DFT results

Formula  Space group  Case  Functional  Remark  Result
Al-W compound Al5W  No. 182  -  PBEsol + Boltzmann transport  the same calculation in r2SCAN missed its lab check  phonon-limited resistivity at 673 K (along a) 24.7 μΩ cm; phonon-limited resistivity at 673 K (along c) 37.5 μΩ cm; phonon-limited resistivity at 673 K (averaged over directions) 27.8 μΩ cm
freestanding (001)-oriented HfO2 thin film 4 cation layers thick, cut from the ferroelectric orthorhombic Pca2_1 phase  -  spontaneous polarization along c, positive termination takes up 1 OH⁻ and negative termination 1 H⁺, both per 26 Å²  HSE06 on r2SCAN+rVV10 geometries  not checked against measurements; sensitive to the arrangement of H; the k-mesh can miss a band edge  electron affinity (from the bulk band edge, polarization's positive face) 1.56 eV; electron affinity (from the bulk band edge, polarization's negative face) 1.57 eV
β-gallium oxide  No. 12  N–H defect pair (N_O–H_i), charge +1, spin 1/2, on the O site with 3 Ga at a mean 1.87 Å, about C1 symmetry, nucleus: Ga with 3 O at 1.80 to 1.94 Å and 1 N at 1.87 Å, 1.87 Å from the atom with the most spin  PBEsol on HSE06 geometries  this charge is never the stable one  quadrupole coupling eQVzz/h of ⁶⁹Ga 41.8 MHz; net spin on the atom (in its Voronoi cell) 0.001 electrons
amorphous InGaZnO4 of low density (5.53 g/cm³)  -  O atom (bonded to 1 In and 3 Zn; 3.70 Å from the defect) at an O vacancy holding one H (charge -1; as H on metal; the missing O was bonded to 2 In and 1 Ga; nearest metals In at 1.9 Å, Ga at 1.9 Å, In at 2.1 Å, Zn at 3.9 Å and Zn at 3.9 Å)  DFT-r2SCAN  not checked against measurements; a learned potential made the glass; metals trap two of the electrons, and in HSE06 such forms are almost never as stable as charge +1; without the cell's charged background, about 0.2 eV higher per unit of positive charge; with the core hole its sign may differ  initial-state O 1s binding-energy shift (relative to its element's mean in the defect-free film) 0.05 eV; initial-state O 1s binding-energy shift (relative to the same atom without the defect) -0.03 eV
the gas-phase dissociative ionization e⁻ + WCl5(OMe2) → WCl5⁺ + Me2O + 2 e⁻  -  -  PBE0-D3(BJ)//ωB97X-D3(BJ)  not checked against measurements  thermochemical threshold energy at 0 K 9.31 eV
HBr(ads) on bare α-phase MoO3(010)  -  coverage 0.77 × 10¹⁴ cm⁻², molecular state  r2SCAN+rVV10  not checked against measurements  adsorption energy (negative if bound) -0.19 eV
rock salt-type AlN:Ca,Ti (25% Ca, 25% Ti, relative to all cations)  -  fully relaxed, single Al24Ca12Ti12N48 SQS  DFT-PBEsol  not checked against measurements  lattice constant a 4.321 Å
MoCl5 adsorbed on Si-terminated t-MoSi2(112)  -  -  rev-vdW-DF2  some starts fell apart, so it may be short-lived  zero-point energy change on adsorption 0.02 eV; net Bader charge on the adsorbate -2.03 e; work function change on adsorption (one adsorbate per 1.24 nm²) 0.68 eV; highest harmonic wavenumber of the adsorbate 314 cm-1
β-Si3N4(0001) surface with 6.0 OH groups and 6.0 NH groups per nm²  -  etch step (*N)2(*NH)Si(OH) + H2O(g) → (*N)(*NH)Si(OH)2 + *NH (H2O breaking the Si-N back bond (to *N)), 1.50 nm² supercell  r2SCAN+rVV10  one edge is a state of the slab's back; the surface is metastable, as it has a lower form  highest occupied level of the slab (before the step, relative to vacuum) -6.62 eV; lowest unoccupied level of the slab (before the step, relative to vacuum) -1.99 eV
InMe3 adsorbed on bare InP(110)  -  coverage 0.68 per nm², intact  r2SCAN+rVV10  partly dissociated, with a bond stretched by over 18%; at best metastable, as a reacted form is lower in r2SCAN+rVV10  net Bader charge on the adsorbate 0.04 e; vacuum level shift on adsorption -0.47 eV
a-SiO2 with 1.4 free OH/nm²  -  one impact of a neutral 25 eV Ar atom, 0° off-normal, 0 K slab, initial line of flight 0.34 Å from O (z = 0.6 Å) and 1.46 Å from Si (z = 1.2 Å), depth z positive into the slab from the outermost host atom  r2SCAN molecular dynamics  the total energy wasn't well conserved; one trajectory, not a mean; a learned potential made the glass  kinetic energy of the projectile (at 1.2 fs) 25.01 eV; kinetic energy of the projectile (at 7.1 fs) 24.83 eV; kinetic energy of the projectile (at 13.1 fs) 22.91 eV; kinetic energy of the projectile (at 19.8 fs) 13.08 eV; kinetic energy of the projectile (at 21.3 fs) 10.43 eV; kinetic energy of the projectile (at 32 fs) 3.59 eV
elementary step AlFI* → AlF* + I* on the Al-terminated (110) surface of γ-TiAl  -  -  optB88-vdW//rev-vdW-DF2  the same calculation in rev-vdW-DF2 missed its lab check  activation barrier from the adsorbed reactant 0.30 eV
coherent, periodic (111) multilayer of perovskite-phase SrTiO3 and CaZrO3  -  1 and 1 cation planes in turn, stress-free, space group Pc, pseudocubic axes a ≤ b ≤ c  DFT (LDA)  the same calculation in r2SCAN+rVV10 missed its lab check; the cell is polar, so this may be a frozen ferroelectric's response; omits the quantum motion that keeps real SrTiO3 non-polar  soft-mode frequency along a 134 cm-1; soft-mode frequency along b 197 cm-1; soft-mode frequency along c 197 cm-1; soft-mode share of the ionic permittivity along a 0.20; soft-mode share of the ionic permittivity along b 0.26; soft-mode share of the ionic permittivity along c 0.26
a free-standing (0001) film of 10 cation layers cut from wurtzite (P63mc) GaN  -  2×2 cell, with 3 × (F⁻ added on the positive face and H⁺ added on the negative face) per 35 Å² cell  PBEsol on r2SCAN+rVV10 geometries  not checked against measurements  surface energy (mean of both faces, relative to the crystal and free HF at 0 K) 0.2 J/m2; energy relative to the bulk wurtzite (P63mc) phase and free HF at 0 K 18.5 meV per cation; energy change from the bare film (per pair of charges put on the faces, taking up HF, negative if favorable) -4.344 eV
amorphous In-Ga-Zn-O (In:Ga:Zn = 1:1:2)  -  Ga atom (bonded to 5 O; 3.54 Å from the defect) at interstitial H (charge -1; as a hydroxyl; nearest metals Zn at 2.5 Å, In at 2.6 Å, Zn at 2.6 Å, Zn at 2.9 Å and Zn at 3.0 Å)  DFT-r2SCAN  not checked against measurements; a learned potential made the glass; it may ionize in a larger cell; metals trap two of the electrons, and in HSE06 such forms are almost never as stable as charge +1; includes a lasting rearrangement of the glass; without the cell's charged background, about 0.2 eV higher per unit of positive charge; with the core hole its sign may differ  initial-state Ga 1s binding-energy shift (relative to its element's mean in the defect-free film) -0.09 eV; initial-state Ga 1s binding-energy shift (relative to the same atom without the defect) 0.03 eV
gaseous OsO4  -  name: osmium tetroxide  ωB97M-V//ωB97X-D3(BJ)  -  O 2p share of the extra electron's orbital in the relaxed anion 55 %; Os 5d share of the extra electron's orbital in the relaxed anion 41 %; root-mean-square radius of the extra electron's orbital in the relaxed anion 1.6 Å
amorphous In-Ga oxide (In:Ga = 1:1)  -  O atom (bonded to 3 In and 1 Ga; 2.73 Å from the defect) at an O vacancy (charge +2; the missing O was bonded to 3 In and 1 Ga; nearest metals Ga at 2.0 Å, In at 2.3 Å, In at 2.5 Å, In at 2.7 Å and In at 3.3 Å)  DFT-r2SCAN  such values missed their lab check; a learned potential made the glass  quadrupole coupling C_Q of ¹⁷O -1.19 MHz; field-gradient asymmetry η 0.88
2H-MoSe2  P63/mmc  W on Mo's site  DFT-HSE06  a further charge may be stable  only stable charge 0.00 e
complex of one oxygen vacancy and added NH near the boundary between an amorphous SiO2 film and the underlying amorphous InGaZnO4 (atomistic model 2)  -  distance from interface 1 into the amorphous InGaZnO4: 0.5 Å  HISS  one site in one model; the glass itself may hold the carrier; the passivant doesn't stay bonded at the defect; includes a wider rearrangement of the stack; an unsure charge correction; the same calculation in HSE06 missed its lab check  transition level above valence band of amorphous InGaZnO4 (+4/+3) 0.21 eV
isolated N⁰–Re⁰ atom pair  -  spin-polarized (unrestricted), lowest state found  scalar-relativistic r2SCAN  spin-contaminated, so the true ground state's may differ  net number of unpaired spins (1.3 Å apart) 0.00; net number of unpaired spins (1.4 Å apart) 0.00; net number of unpaired spins (1.5 Å apart) 0.00
bare Mo(110) slab  -  inhibitor layer of p-toluidine (bound by toluidine → C7H8N* + ½ H2), 1.54 nm² surface unit cell  r2SCAN+rVV10  this method missed its lab check on layers' densities and losses  saturation coverage (until sites run out or further molecules gain over 2.0 eV less than the first) 2.0 molecules per nm²
Ru(10-11) with adsorbed cyclo-C(CHCH)CHCHCHCHCH  -  -  r2SCAN+rVV10//rev-vdW-DF2  the same calculation in rev-vdW-DF2 missed its lab check  formation energy (against CH4(g) and H2(g)) 6.08 eV
amorphous In-Ga-Zn-O (In:Ga:Zn = 2:1:1)  -  O atom (bonded to 2 In and 2 Zn; 3.32 Å from the defect) at interstitial H (charge -1; as a hydroxyl; nearest metals Ga at 2.3 Å, Zn at 2.5 Å, In at 2.7 Å, In at 2.8 Å and Zn at 2.8 Å)  LAK on r2SCAN geometries  such values missed their lab check; a learned potential made the glass; it may ionize in a larger cell; metals trap two of the electrons, and in HSE06 such forms are almost never as stable as charge +1; includes a lasting rearrangement of the glass; the sign means little, as η is near 1  quadrupole coupling C_Q of ¹⁷O 1.43 MHz
HF adsorbed on Si-terminated MnP-type RhSi(011) (axes b < a < c)  -  -  RPBE//rev-vdW-DF2  the same calculation in rev-vdW-DF2 missed its lab check  adsorption energy (negative if bound) -0.12 eV